DFT results

| Crystal | System | Method | Remark | Result |
|---|---|---|---|---|
| C substituting for Si at the coincidence interface of Si-terminated NiSi2(111) with Ti-terminated TiN(111) | one solute atom per 0.88 nm², matched at 7:12 surface cells, rotated by 10.9°, TiN strained by -2.8% and -2.8% | RPBE | not checked against measurements; an idealized interface, with no sites tried inside the TiN | segregation energy from its most stable form, off the lattice sites beside an empty Si site, in bulk NiSi2 (negative if bound) (most stable site) -1.98 eV |
| Ta-for-Si substitution at the Σ5 (310)[001] STGB of fluorite NiSi2 | one solute atom per 0.92 nm² | PBEsol | not checked against measurements; the solute relaxes over 1 Å off that site | segregation energy from its most stable form, off the lattice sites beside an empty Si site, in bulk NiSi2 (negative if bound) (most stable site) -1.16 eV |
| carbon substituted for silicon at the coincidence interface between silicon-terminated NiSi2(111) and tantalum-terminated WC-structured TaN(0001) | substituting on the most open Si site, one solute atom per 0.88 nm², matched at 7:12 surface cells, rotated by 10.9°, TaN strained by -1% and -1% | r2SCAN | not checked against measurements; an idealized interface, with no sites tried inside the TaN | segregation energy from its most stable form, off the lattice sites beside an empty Si site, in bulk NiSi2 (negative if bound) -0.91 eV |